DFT results

Q: What does the study of a molecule's splitting in DFT (r2SCAN, on a path from the gas that only a learned potential relaxed) give for the spinel CoRh2O4(100) surface (remark: on (100))?
A: The r2SCAN activation energy for H2O dissociation from the gas phase is 0.00 eV.